Computed values

## near-interface O vacancy complexed with 2 F atoms for SiO2 on the polar faces of GaN, 0.7 Å into the amorphous SiO2 from interface 1, the Ga face, (0001), of GaN against SiO2
r²SCAN results
remark: one site in one model; not checked against measurements
binding energy (positive if bound) relative to 2 separate atoms of interstitial F 4.2 Å into the amorphous SiO2 (Fermi level at the VBM of GaN): 5.29 eV

## 2H-MoTe2 (space group P63/mmc) doped with 1.6×10²¹ cm⁻³ oxygen occupying 6.25% of the tellurium sites, bulk layered crystal, periodic array of neutral dopants, at the undoped r2SCAN+rVV10 lattice, no spin-orbit coupling
r2SCAN on r2SCAN+rVV10 geometries results
remark: the same calculation in HSE06 missed its lab check; other states lie between the host-like edges
calculated change in the band gap on doping (between the host-like band edges): -0.210 eV